Computed values

r2SCAN predicts that a Zn atom (with a share of the trapped electrons; neighbours O at 1.96, 2.03 and 2.26 Å; nearest metal Zn at 2.76 Å; 1.49 Å from the defect) at an O vacancy (charge 0; the missing O was bonded to 2 In and 2 Zn; nearest metals Zn at 1.5 Å, Zn at 1.9 Å, In at 1.9 Å, In at 2.4 Å and Ga at 3.5 Å) in amorphous InGaZnO4 (cooled at 270 K/ps) (remark: not checked against measurements; a learned potential made the glass; with the core hole its sign may differ) has an initial-state Zn 1s binding-energy shift (relative to its element's mean in the defect-free film) of 0.93 eV and an initial-state Zn 1s binding-energy shift (relative to the same atom without the defect) of 0.93 eV.